| formula | case | theory | remark | result |
|---|---|---|---|---|
| a-In–Ga–Zn–O with cation ratio In:Ga:Zn = 5:1:3 | In atom (bonded to 5 O; 3.59 Å from the defect) at an O vacancy holding two H (charge +2; as one H on metal and a hydroxyl; the missing O was bonded to 3 In and 1 Zn; nearest metals In at 2.1 Å, In at 2.1 Å, In at 2.6 Å, Zn at 2.7 Å and In at 3.6 Å) | HSE06 on r2SCAN geometries | such values missed their lab check, which had only other elements; a learned potential made the glass; includes a lasting rearrangement of the glass | QCC C_Q for In-115 -174 MHz |
| HNMe2 adsorbed on amorphous Al2O3 with 7.2 OH per nm² | molecular adsorption, coverage 0.90 nm⁻² | RPA+rSE@PBEsol//r2SCAN+rVV10 | not checked against measurements; one small patch, and a learned potential made the glass; the surface is metastable, as it has a lower form | energy of adsorption, negative when adsorption is favorable -1.53 eV |